{"formula": "interstitial Cu in amorphous MgAl₂O₄", "case": "Fermi energy at midgap", "xc": "r2SCAN+rVV10 on r2SCAN geometries", "remark": "not checked against measurements; a learned potential made the glass", "q of the most stable charge state [e]": 1}
{"formula": "interstitial Rh in amorphous Al₂O₃", "case": "Fermi energy at midgap", "xc": "HSE06 on r2SCAN geometries", "remark": "not checked against measurements; a learned potential made the glass", "q of the most stable charge state [e]": 1}
{"formula": "interstitial K in amorphous SrTiO₃", "case": "Fermi energy at midgap", "xc": "DD-PBE0 on r2SCAN geometries", "remark": "not checked against measurements; a learned potential made the glass", "q of the most stable charge state [e]": 1}
{"formula": "interstitial Co solute atom in hydrogenated amorphous silicon carbonitride SiCN:H (39% H)", "case": "Fermi energy at midgap", "xc": "HSE06 on r2SCAN geometries", "remark": "not checked against measurements; the glass is a bond-switching model", "q of the most stable charge state [e]": 1}
{"formula": "Ge", "sg": "Fd-3m", "case": "V_Ge at the 90° perfect (Lomer) dislocation, Burgers vector 1/2⟨110⟩, line along ⟨110⟩, glide plane (001), core structure: 5/7 ring, one defect per 16.1 Å of line", "xc": "HSE06 on r2SCAN geometries", "remark": "not checked against measurements; an electronic state is unsure; the crystal between the cell's cores is strongly sheared", "thermodynamically stable defect charge state at the core, E_F at 12% of the band gap above the VBM [e]": 0.00, "thermodynamically stable defect charge state in bulk, E_F at 12% of the band gap above the VBM [e]": 0.00, "(0/-1) transition level above the bulk valence band maximum for the defect in bulk material [eV]": 0.23, "(-1/-2) transition level above the bulk valence band maximum for the defect in bulk material [eV]": 0.34, "(-2/-3) transition level above the bulk valence band maximum for the defect in bulk material [eV]": 0.56}
{"formula": "additional Al atom in phosphosilicate glass (PSG) containing one P atom for every eight Si atoms", "case": "Fermi energy at midgap", "xc": "HSE06 on r2SCAN geometries", "remark": "not checked against measurements; the glass is a bond-switching model", "q of the most stable charge state [e]": 1}
{"formula": "interstitial Mo in amorphous Si₂N₂O", "case": "Fermi energy at midgap", "xc": "r2SCAN+rVV10 on r2SCAN geometries", "remark": "not checked against measurements; a learned potential made the glass; no lower charge was tried; the guest binds to a flaw of the glass in some cells", "q of the most stable charge state [e]": 0.00}
{"formula": "SiC", "sg": "P63mc", "case": "interstitial Al at the Si core of the basal 90° Shockley partial, 4H polytype, Burgers vector 1/3⟨1-100⟩, line along ⟨11-20⟩, glide plane (0001), core structure: glide set, with the double-period reconstruction, one defect per 12.3 Å of line", "xc": "HSE06 on r2SCAN geometries", "remark": "not checked against measurements", "most stable charge state at the dislocation core with the Fermi level at mid-gap [e]": 1, "equilibrium charge state q in the bulk for E_F = E_VBM + E_g/2 [e]": 3, "+3/+1 charge-state transition energy at the dislocation core, referenced to the bulk valence band edge [eV]": 1.18, "+1/0 charge-state transition energy at the dislocation core, referenced to the bulk valence band edge [eV]": 2.20, "0/-1 charge-state transition energy at the dislocation core, referenced to the bulk valence band edge [eV]": 2.32, "(+3/+1) transition level above the bulk valence band maximum for the defect in bulk material [eV]": 2.18}